- anti-CdI2-type tantalum hemicarbide, Ir_Ta center, on 1 of 18 sublattice sites: DFT-HSE06 electronic DOS in a window of about ±0.4 eV centered on the Fermi energy 0.237 states/eV per atom
- PtSTe (space group C2/m, No. 12), Oᵢ⁰ center, 36 atoms/cell: HSE06+D3(BJ) electronic DOS in a window of about ±0.4 eV centered on the Fermi energy 0.121 states/eV per atom
- LaZnHfAs3 (space group P21/m), neutral La vacancy, 24-atom cell: DFT-HSE06 electronic DOS in a window of about ±0.4 eV centered on the Fermi energy 0.248 states/eV per atom
- PtTe (space group P63/mmc), Sb substituting for Pt, 1 in 16: DFT-r2SCAN electronic DOS in a window of about ±0.4 eV centered on the Fermi energy 0.491 states/eV per atom
- Bi₃La₄Te (space group I4/mmm, No. 139), Pb_Bi center (site 2 of 2), Pb doping level: 6.67%: DFT-PBEsol electronic DOS in a window of about ±0.4 eV centered on the Fermi energy 0.335 states/eV per atom
- Mo₂WTi₂Ta (space group P4/mmm, No. 123): DFT-HSE06 electronic DOS in a window of about ±0.4 eV centered on the Fermi energy 1.106 states/eV per atom, energy relative to the composition-weighted average of TaW₃Mo₂ and TaTi₃Mo₂ in their P4/mmm forms 79.18 meV/atom
- YIrZn (space group P31m): DFT-HSE06 electronic DOS in a window of about ±0.4 eV centered on the Fermi energy 0.383 states/eV per atom
- GaIn₃S₄Te₂ (space group Cm, No. 8), V_In⁰ center (site 3 of 3), 30 atoms/cell: DFT-PBEsol electronic DOS in a window of about ±0.4 eV centered on the Fermi energy 0.156 states/eV per atom
- GeSi₄C₂ (space group Cm, No. 8), Al_Si center (site 5 of 8), on 1 of 24 sublattice sites: BEEF-vdW electronic DOS in a window of about ±0.4 eV centered on the Fermi energy 0.193 states/eV per atom
- AgPd₁₄Mn (space group P4/mmm, No. 123), Oᵢ⁰ center, 32 atoms/cell: DFT-PBEsol electronic DOS in a window of about ±0.4 eV centered on the Fermi energy 1.229 states/eV per atom, spin polarization around the Fermi energy 4.68 %, total magnetic moment per cell 10.27 μ_B, maximum local spin moment 3.858 μ_B
- Rh₂AsSb (space group P2₁/c, No. 14), Bi_As center, Bi doping level: 25%: DFT-PBEsol electronic DOS in a window of about ±0.4 eV centered on the Fermi energy 0.454 states/eV per atom
- FeCo (space group P-6m2, No. 187): DFT-PBEsol electronic DOS in a window of about ±0.4 eV centered on the Fermi energy 1.858 states/eV per atom
- MoTiC₂ (space group R3m, No. 160), Si_C center (site 2 of 2), Si doping level: 12.5%: r2SCAN+SOC electronic DOS in a window of about ±0.4 eV centered on the Fermi energy 0.161 states/eV per atom
- AuMgSr (space group Pnma, No. 62): DFT-HSE06 electronic DOS in a window of about ±0.4 eV centered on the Fermi energy 0.425 states/eV per atom
- PdIn (space group Pm-3m), Sc substituting for In, 1 in 16: DFT-r2SCAN electronic DOS in a window of about ±0.4 eV centered on the Fermi energy 0.352 states/eV per atom
- Sc₄CNO₂ (space group I4/mmm, No. 139), Zr_Sc center (next to 1 C, 1 N and 4 O), on 1 of 16 sublattice sites: DFT-r2SCAN electronic DOS in a window of about ±0.4 eV centered on the Fermi energy 0.206 states/eV per atom
- Ge3Si3C4 (space group C2), Sn substituting for Si (site 3 of 3), 1 in 15: DFT-HSE06 electronic DOS in a window of about ±0.4 eV centered on the Fermi energy 0.106 states/eV per atom
- Sn₂Ga₃PtCa₃ (space group P31m, No. 157): HISS electronic DOS in a window of about ±0.4 eV centered on the Fermi energy 0.263 states/eV per atom
- PtCoSi (space group F-43m, No. 216), V_Co⁰ center, 24 atoms/cell: DFT-r2SCAN electronic DOS in a window of about ±0.4 eV centered on the Fermi energy 0.533 states/eV per atom
- W₃Ta₂C₅ (space group P-6m2, No. 187), W_Ta⁰ center, 40 atoms/cell: vdW-DF-cx electronic DOS in a window of about ±0.4 eV centered on the Fermi energy 0.402 states/eV per atom
- Ge₃Bi₂S₆ (space group Cm, No. 8): rVV10 electronic DOS in a window of about ±0.4 eV centered on the Fermi energy 0.216 states/eV per atom
- Hf3W3C4Si2 (space group P3m1), neutral W-on-Hf antisite (site 2 of 3), 48-atom cell: r2SCAN+SOC (remark: doubtful: the cells may differ in a second way, such as a distortion that only some of them made, so their differences needn't come from the stated change) electronic DOS in a window of about ±0.4 eV centered on the Fermi energy 0.359 states/eV per atom
- Ta5WC6 (space group C2/m): BLYP (remark: doubtful) electronic DOS in a window of about ±0.4 eV centered on the Fermi energy 0.364 states/eV per atom
- Ti2Si (space group I4/mcm), C substituting for Si, 1 in 8: DFT-r2SCAN electronic DOS in a window of about ±0.4 eV centered on the Fermi energy 0.576 states/eV per atom